Simulation summary

rev-vdW-DF2 gives an ordered monolayer of the carboxylic acid C13H26O2 (R-COOH → RCOO* + H*, R = dodecyl, H* on a surface anion) on bare tetragonal SrTiO3(001), TiO2-ended (remark: this kind of calculation missed its lab check) a packing density with the lowest energy per molecule (out of 3.3 and 4.95) of 3.30 molecules/nm².
r2SCAN+rVV10//rev-vdW-DF2 predicts that AlF3 adsorbed on Al/Ru-terminated RuAl(110) (remark: the same calculation in rev-vdW-DF2 missed its lab check on binding energies; the slab's lower magnetic state isn't used) has a harmonic free energy of adsorption at 10 Pa (200 °C) of -0.71 eV, a harmonic free energy of adsorption at 10 Pa (300 °C) of -0.47 eV and a harmonic free energy of adsorption at 10 Pa (400 °C) of -0.23 eV.
RPBE//rev-vdW-DF2 predicts that the surface reaction AlCl₂I* → AlClI* + Cl* on aluminum-terminated D023-ZrAl₃(110) has an activation barrier from the adsorbed reactant of 0.08 eV and an energy of the transition state relative to the gas-phase reactant of -1.36 eV.
HSE predicts that a V_O–La complex (2 La in place of 2 Hf adjacent to the vacancy) near the HfO₂/SiO₂ interface (both amorphous) (5.5 angstroms inside the HfO₂ (amorphous) from interface 1) (remark: one site in one model) has a net spin moment (charge state -2) of 0.00 μB.
r2SCAN+rVV10 predicts that a loss peak (mostly the O-H stretch of weakly hydrogen-bonded OH bonded to Si; the higher in wavenumber of 2 such) in the infrared difference spectrum (after less before, reacting groups only, field normal to the surface, 20 cm-1 line width) of the step O-H* + MoCl5 → O-MoCl4* + HCl on α-cristobalite SiO2(101) with 4.9 single silanols per nm² (1.6 nm² cell) (remark: not checked against measurements; the product may have lower forms) has an infrared intensity lost (per cell, as that of one line of the same height) of 12 km/mol.
r²SCAN predicts that an O atom (bonded to 2 In and 2 Zn at 1.93 to 2.29 Å) in amorphous indium zinc oxide with an atomic In:Zn ratio of 1:5 (defect-free, melt-quenched sample 4) (remark: such values missed their lab check; a learned potential made the glass) has a quadrupole coupling C_Q of ¹⁷O of 1.71 MHz and a field-gradient asymmetry η of 0.73.
GGA-PBEsol gives the band of the symmetric C-H stretch of CH3 bonded to Si (one mode per cell) at the reacting site after the step SiMe3(NMe2) → SiMe3* + NMe2* on clean Mo(110) (in-plane cell area of 1.1 nm²) (remark: the product may have lower forms) a mean length of the stretching bonds of 1.105 Å.
r2SCAN+rVV10//rev-vdW-DF2 predicts that Ir(EtCp)(cod) adsorbed on Ir(211) precovered with 7.7 O per nm² (1.82 nm² cell, cod: 1,5-cyclooctadiene) (remark: the same calculation in rev-vdW-DF2 missed its lab check on clean surfaces) has an adsorption energy (negative if bound) of -2.73 eV.